We ran LC-ωPBE-D3(BJ)/SMD//B3LYP-D4 on the aqueous cleavage of the In-O bond of In(OH)2(H2O)-OIn(OH)2(H2O) (a cluster model of In2O3) by H2PO4⁻ (3 further explicit waters, etchant at 1 mol/L, a path on which the metal first binds the new group) (remark: this method missed its lab check; includes the metal's uptake of water; the metal may hold too few waters; forms with a further bridge, which can be much lower, were left out) and found that its relative Gibbs energy of the pre-reactive complex (25 °C, separated reactants as zero) is -43.8 kJ mol⁻¹, its ΔG‡(TS1) vs. separated reactants (In–O formation, 25 °C) is -31.2 kJ mol⁻¹, its relative Gibbs energy of intermediate 1 (bond intact, new group other than H2O on the metal center, 25 °C, separated reactants = 0) is -88.9 kJ mol⁻¹, its Gibbs free energy ΔG at 25 °C of the second transition state, in which the In–O bond forms and hydrogen is transferred, referenced to infinitely separated reactants is -84.8 kJ mol⁻¹, its free energy of intermediate 2, with the bond unbroken and a new non-aqua ligand on the metal centre, relative to the isolated reactants at 25 °C is -86.8 kJ mol⁻¹ and its Gibbs free energy of TS3 (In-O bond cleavage) relative to the separated reactants at 25 °C is -42.5 kJ mol⁻¹. When Si-N acid hydrolysis in SiH2(NH2)-NHSiH3 (cluster model of H-rich nitride or polysilazane, etchant: H3O⁺, solvent: water) (with 3 extra explicit water molecules and 1 M etchant, via an associative route) is calculated with LC-ωPBE-D3(BJ)/SMD//B3LYP-D4 (remark: this method missed its lab check), the relative Gibbs energy of the pre-reactive complex (25 °C, separated reactants as zero) is -7.9 kJ mol⁻¹, the free-energy difference at 25 °C (first intermediate, an adduct, minus separated reactants) is -21.7 kJ mol⁻¹, the second-intermediate free energy referenced to the free reactants (adduct, 25 °C) is -9.5 kJ mol⁻¹, the free energy of the H-transfer transition state TS3 relative to the isolated reactants at 25 °C is -3.8 kJ mol⁻¹, the ΔG(separated reactants → adduct IM3) at 25 °C is -49.4 kJ mol⁻¹ and the relative Gibbs energy of the post-reaction complex (25 °C, separated reactants as zero) is -60.0 kJ mol⁻¹. We ran LC-ωPBE-D3(BJ)/SMD//B3LYP-D4 on the splitting of the Si–Si bond of the Si model cluster SiH3-SiH3 on reaction with the NH2O⁻ anion under aqueous conditions (3 further explicit waters, etchant at 1 mol/L) (remark: this method missed its lab check) and found that its relative Gibbs energy of the pre-reactive complex (25 °C, separated reactants as zero) is 24.1 kJ mol⁻¹ and its relative Gibbs energy of the post-reaction complex (25 °C, separated reactants as zero) is -66.4 kJ mol⁻¹. When NH3-assisted hydrolysis of the In–As bond in the InAs cluster model In(OH)2(H2O)-AsH2 in aqueous solution (3 additional explicit water molecules, 1 M etchant, pathway in which the metal first binds the incoming group) is calculated with ωB97M-V/C-PCM//B3LYP-D4 (remark: this method missed its lab check; includes the metal's uptake of water; the metal may hold too few waters), the relative Gibbs energy of the pre-reactive complex (25 °C, separated reactants as zero) is -23.8 kJ mol⁻¹, the ΔG‡(TS1) vs. separated reactants (In–N formation, 25 °C) is -7.2 kJ mol⁻¹, the relative Gibbs energy of intermediate 1 (bond intact, new group other than H2O on the metal center, 25 °C, separated reactants = 0) is -33.3 kJ mol⁻¹, the Gibbs free energy of TS2 (3 H transfers) relative to the separated reactants at 25 °C is 90.8 kJ mol⁻¹, the free energy of intermediate 2, with the bond unbroken and a new non-aqua ligand on the metal centre, relative to the isolated reactants at 25 °C is 22.6 kJ mol⁻¹ and the Gibbs free energy of TS3 (In-N bond cleavage) relative to the separated reactants at 25 °C is 64.5 kJ mol⁻¹. When acid hydrolysis of the Si–O bond in the SiO2 cluster model Si(OH)3-OSiH3 by aqueous H3O⁺ (1 further explicit water, etchant at 1 mol/L, associative path) is calculated with r²SCAN-D4/SMD//B3LYP-D4 (remark: this method missed its lab check; with so few waters the separated reactants lie too high, so the etchant seems too reactive), the relative Gibbs energy of the pre-reactive complex (25 °C, separated reactants as zero) is 20.4 kJ mol⁻¹, the Gibbs free energy change for forming the intermediate adduct from the separated reactants at 25 °C is 80.0 kJ mol⁻¹ and the relative Gibbs energy of the post-reaction complex (25 °C, separated reactants as zero) is 47.4 kJ mol⁻¹. When hydrolytic Si–N scission by liquid H2O in a Si(NHSiH3)2F-NHSiH3 cluster representing silicon nitride (extra explicit H2O: 3, medium: pure water, mechanism: associative) is calculated with DLPNO-CCSD(T)/CBS//B3LYP-D4 plus ωB97M-V/SMD solvation (remark: this method missed its lab check), the relative Gibbs energy of the pre-reactive complex (25 °C, separated reactants as zero) is 24.8 kJ mol⁻¹, the ΔG‡(TS1) vs. separated reactants (Si–O formation, 25 °C) is 46.6 kJ mol⁻¹, the free-energy difference at 25 °C (first intermediate, an adduct, minus separated reactants) is 39.2 kJ mol⁻¹, the Gibbs free energy of TS2 (3 H transfers) relative to the separated reactants at 25 °C is 80.6 kJ mol⁻¹, the second-intermediate free energy referenced to the free reactants (adduct, 25 °C) is 17.0 kJ mol⁻¹ and the Gibbs free energy of TS3 (Si-N bond cleavage) relative to the separated reactants at 25 °C is 18.2 kJ mol⁻¹. When the aqueous reaction of HF2⁻ and NH4⁺ with Si(NHSiH3)2(OH)-NHSiH3 (a model cluster for Si3N4) that breaks the Si–N bond (associative route in 1 M pre-associated etchant with 3 extra explicit solvent waters) is calculated with PBE0-D3(BJ)/SMD//B3LYP-D4 (remark: this method missed its lab check), the relative Gibbs energy of the pre-reactive complex (25 °C, separated reactants as zero) is 29.5 kJ mol⁻¹, the ΔG‡(TS1) vs. separated reactants (Si–F formation, 25 °C) is 59.4 kJ mol⁻¹, the Gibbs free energy change for forming the intermediate adduct from the separated reactants at 25 °C is 7.7 kJ mol⁻¹, the Gibbs free energy of TS2 (Si–N bond cleavage) relative to the separated reactants at 25 °C is 17.4 kJ mol⁻¹ and the relative Gibbs energy of the post-reaction complex (25 °C, separated reactants as zero) is -24.2 kJ mol⁻¹. We ran ωB97M-V/C-PCM//B3LYP-D4 on the aqueous cleavage of the Si-O bond of Si(CH3)3-OSi(OH)3 (a cluster model of a silylated oxide or low-k film) by water (helped by HF) (3 further explicit waters, etchant at 1 mol/L, direct path with no adduct) (remark: this method missed its lab check) and found that its relative Gibbs energy of the pre-reactive complex (25 °C, separated reactants as zero) is 34.3 kJ mol⁻¹, its Gibbs energy of the transition state relative to the separated reactants (Si-O forms, Si-O breaks and H transfer, 25 °C) is 117.8 kJ/mol and its relative Gibbs energy of the post-reaction complex (25 °C, separated reactants as zero) is 44.8 kJ mol⁻¹. We ran ωB97M-V/SMD//B3LYP-D4 on the aqueous cleavage of the Si-O bond of Si(OH)3-OSiF3 (a cluster model of SiO2) by HF2⁻ (3 further explicit waters, etchant at 1 mol/L, associative path) (remark: this method missed its lab check) and found that its relative Gibbs energy of the pre-reactive complex (25 °C, separated reactants as zero) is 2.8 kJ mol⁻¹, its ΔG‡(TS1) vs. separated reactants (Si–F formation, 25 °C) is 26.8 kJ mol⁻¹, its Gibbs free energy change for forming the intermediate adduct from the separated reactants at 25 °C is 2.5 kJ mol⁻¹, its ΔG(separated reactants → TS2) for Si–O bond cleavage with transfer of hydrogen at 25 °C is 27.5 kJ mol⁻¹ and its relative Gibbs energy of the post-reaction complex (25 °C, separated reactants as zero) is 4.9 kJ mol⁻¹. When Si–Si bond cleavage in the SiGe cluster model SiH2(OH)-Si(GeH3)3 by HF2⁻ in aqueous solution (with 3 extra explicit water molecules and 1 M etchant, via an associative route) is calculated with PBE0-D3(BJ)/SMD//B3LYP-D4 (remark: this method missed its lab check), the relative Gibbs energy of the pre-reactive complex (25 °C, separated reactants as zero) is 22.2 kJ mol⁻¹, the ΔG‡(TS1) vs. separated reactants (Si–F formation, 25 °C) is 60.1 kJ mol⁻¹, the free-energy difference at 25 °C (first intermediate, an adduct, minus separated reactants) is 39.5 kJ mol⁻¹, the ΔG(separated reactants → TS2) for Si–Si bond cleavage at 25 °C is 42.5 kJ mol⁻¹, the free energy of intermediate 2, with the bond cleaved and a new group on the centre, relative to the isolated reactants at 25 °C is 32.8 kJ mol⁻¹ and the free energy of the H-transfer transition state TS3 relative to the isolated reactants at 25 °C is 38.0 kJ mol⁻¹. When the aqueous oxidation of the Si-Ge bond of SiH2F-GeH3 (a cluster model of SiGe) by peracetic acid (3 further explicit waters, etchant at 1 mol/L, multistep oxidation) is calculated with LC-ωPBE-D3(BJ)/SMD//B3LYP-D4 (remark: this method missed its lab check), the relative Gibbs energy of the pre-reactive complex (25 °C, separated reactants as zero) is 24.7 kJ mol⁻¹, the Gibbs free energy change for forming the intermediate adduct from the separated reactants at 25 °C is 38.2 kJ mol⁻¹, the Gibbs energy of the second transition state relative to the separated reactants (Si-O forms, Ge-O forms, Si-Ge breaks and O-O breaks, 25 °C) is 90.3 kJ/mol and the relative Gibbs energy of the post-reaction complex (25 °C, separated reactants as zero) is -443.8 kJ mol⁻¹. We ran ωB97M-V/SMD//B3LYP-D4 on the breaking of the Si-N bond by HF2⁻(aq) in SiN_x modeled as the cluster SiF3-NHSiH3 (with 3 extra explicit water molecules and 1 M etchant, via an associative route) (remark: this method missed its lab check) and found that its relative Gibbs energy of the pre-reactive complex (25 °C, separated reactants as zero) is 22.6 kJ mol⁻¹, its free-energy difference at 25 °C (first intermediate, an adduct, minus separated reactants) is -20.7 kJ mol⁻¹, its second-intermediate free energy referenced to the free reactants (adduct, 25 °C) is -7.5 kJ mol⁻¹, its Gibbs free energy of TS3 (Si-O bond formation) relative to the separated reactants at 25 °C is -3.2 kJ mol⁻¹, its ΔG(separated reactants → adduct IM3) at 25 °C is -54.9 kJ mol⁻¹ and its TS4 free energy referenced to the infinitely separated reactants (Si–N bond rupture and H transfer, 25 °C) is -30.6 kJ mol⁻¹. We ran ωB97M-V/C-PCM//B3LYP-D4 on the wet-chemical oxidation of the Si-C bond in a SiOCH low-k dielectric (SiF3-CH3 cluster) by aqueous H2SO5 (3 additional explicit water molecules, 1 M preassociated etchant, stepwise oxidation) (remark: this method missed its lab check) and found that its relative Gibbs energy of the pre-reactive complex (25 °C, separated reactants as zero) is 28.0 kJ mol⁻¹, its Gibbs free energy change for forming the intermediate adduct from the separated reactants at 25 °C is 91.6 kJ mol⁻¹ and its relative Gibbs energy of the post-reaction complex (25 °C, separated reactants as zero) is -299.7 kJ mol⁻¹. When the cleavage of the SiF-Si bond beneath the dimer of the H-capped Si9 cage model of Si(100) by HF2⁻ in water (with 3 extra explicit water molecules and 1 M etchant, via an associative route) is calculated with ωB97M-V/C-PCM//B3LYP-D4 (remark: this method missed its lab check), the relative Gibbs energy of the pre-reactive complex (25 °C, separated reactants as zero) is 33.2 kJ mol⁻¹, the ΔG‡(TS1) vs. separated reactants (Si–F formation, 25 °C) is 44.4 kJ mol⁻¹, the free-energy difference at 25 °C (first intermediate, an adduct, minus separated reactants) is 34.0 kJ mol⁻¹, the free energy of intermediate 2, with the bond cleaved and a new group on the centre, relative to the isolated reactants at 25 °C is 62.9 kJ mol⁻¹, the G(Int3) − G(separated reactants) at 25 °C (Int3: bond cleaved, new group on the centre) is 53.3 kJ mol⁻¹ and the relative Gibbs energy of the post-reaction complex (25 °C, separated reactants as zero) is -100.6 kJ mol⁻¹. We ran LC-ωPBE-D3(BJ)/SMD//B3LYP-D4 on the aqueous cleavage of the B-O bond of B(OH)2-OSi(OH)3 (a cluster model of borosilicate glass) by HF with HCl (associative route in 1 M pre-associated etchant with 3 extra explicit solvent waters) (remark: this method missed its lab check) and found that its relative Gibbs energy of the pre-reactive complex (25 °C, separated reactants as zero) is 26.4 kJ mol⁻¹, its ΔG at 25 °C from the separated reactants to the first transition state (B–F bond formation with hydrogen transfer) is 38.9 kJ mol⁻¹, its free-energy difference at 25 °C (first intermediate, an adduct, minus separated reactants) is 26.4 kJ mol⁻¹, its second-intermediate free energy referenced to the free reactants (adduct, 25 °C) is 28.2 kJ mol⁻¹, its Gibbs free energy of TS3 (B-O bond cleavage) relative to the separated reactants at 25 °C is 37.6 kJ mol⁻¹ and its relative Gibbs energy of the post-reaction complex (25 °C, separated reactants as zero) is 17.5 kJ mol⁻¹. When Si(CH3)2(OH)–OSiH3 + HF2⁻(aq) (Si–O cleavage, low-k SiCOH cluster model) (with 3 extra explicit water molecules and 1 M etchant, via an associative route) is calculated with LC-ωPBE-D3(BJ)/SMD//B3LYP-D4 (remark: this method missed its lab check), the relative Gibbs energy of the pre-reactive complex (25 °C, separated reactants as zero) is 21.3 kJ mol⁻¹, the ΔG‡(TS1) vs. separated reactants (Si–F formation, 25 °C) is 76.7 kJ mol⁻¹, the Gibbs free energy change for forming the intermediate adduct from the separated reactants at 25 °C is 70.1 kJ mol⁻¹, the ΔG(separated reactants → TS2) for Si–O bond cleavage with transfer of hydrogen at 25 °C is 70.0 kJ mol⁻¹ and the relative Gibbs energy of the post-reaction complex (25 °C, separated reactants as zero) is 25.7 kJ mol⁻¹.